Simulation summary

α-bismuth orthoniobate; AMSET without the carriers' screening of phonons (r²SCAN's bands fitted to HSE06's, with spin-orbit coupling); p-type carrier mobility at 600 K computed with AMSET 1 cm2/V·s; peak thermoelectric power factor (PF) for holes calculated with AMSET at 600 K 3.9 μW/(cm K²); AMSET thermopower at 600 K for 10¹⁹ cm⁻³ hole doping 523 uV/K; dimensionless figure of merit at 600 K, optimized over hole concentration, for an assumed phonon thermal conductivity 0.21; second-best-axis μ_p at 600 K computed with AMSET 1 cm2/V·s; inverse hole lifetime due to polar phonons in the impurity-free crystal at 600 K 532.7 per ps
CdIn2GeN4 [I-42m]; derived from AMSET without the carriers' screening of phonons (r²SCAN's bands fitted to HSE06's, with spin-orbit coupling), and from the phonons' Boltzmann equation (r²SCAN+rVV10); peak p-type ZT at 600 K with the lattice thermal conductivity scaled from 300 K 0.067
CuGaSeS [Cc]; DD-r²SCANH with spin-orbit coupling; computed bandgap energy 1.78 eV [measured: CuGaSeS (I-42d): optical gap = 1.92 eV (temperature not clearly stated, probably 77 K, absorption)]
LuRuGe [Pnma]; r²SCAN; calculated density 10.84 g/cm³; energy above the convex hull of competing phases 33 meV/atom; cohesive energy 5.59 eV atom⁻¹; density of states at the Fermi energy 0.77 per eV per atom
Zr3TiSn4O12 [Pm]; HSE; net magnetic moment μ 0.00 μB/atom
Mn5Ge [Cmmm]; r²SCAN (remark: the magnetic order is undecided); net magnetic moment μ 0.00 μB/atom
kesterite Cu2BeSnS4; the Bethe-Salpeter equation for an X-ray absorption spectrum (on r²SCAN's bands); X-ray absorption cross section at the first maximum of the beryllium K edge from the Bethe–Salpeter equation 8.40 Mb
La6FeSn2 [P-62m]; r²SCAN; calculated density 6.54 g/cm³; energy above the convex hull of competing phases 27 meV/atom; cohesive energy 4.33 eV atom⁻¹; density of states at the Fermi energy 0.63 per eV per atom